Computed values

a lone Ni ad-atom directly on TiN(100), with no layer in between was studied in r²SCAN+rVV10, where its shortest distance to an N atom at the transition state of the lowest-barrier hop equals 2.15 Å, its h_TS of the easiest hop (zero at the clean surface's outermost atom) equals 1.55 Å, its q_Bader at the saddle point of the easiest hop equals -0.12 e and its absolute value of the Hirshfeld-projected spin moment on the adatom, easiest-hop TS equals 0.62 μB.